DFT results

c-Si, complex formed by a substitutional gold atom and interstitial oxygen, charge -1, Cs symmetry by DFT (r2SCAN) → mean O–Si distance over 2 neighbors of the defect O atom in a 64-site cell with one k-point 1.621 Å, net spin magnetic moment 0 Bohr magnetons